DFT results

At the r²SCAN-D4//ωB97X-D3(BJ) level, the gas-phase dissociative electron attachment e⁻ + SnMe3Ph → SnMe2Ph + CH3⁻ (remark: not checked against measurements) shows a thermochemical threshold energy at 0 K of 2.78 eV. According to B2GP-PLYP-D3(BJ)//ωB97X-D3(BJ), the gas-phase ion-pair formation e⁻ + Al(allyl)2 → Al(allyl)⁺ (rearranged) + allyl⁻ + e⁻ (remark: not checked against measurements) has a thermochemical threshold energy at 0 K of 8.21 eV.